Calculated properties

## gaseous Mo(NtBu)2(OtBu)2
PBE0-D3(BJ) results
Mo-N distance (centre to ligand): 1.730 Å
Mo-O distance (centre to ligand): 1.883 Å
intrinsic atomic orbital charge on the central Mo: 1.54 e
Bader charge on the central Mo: 2.46 e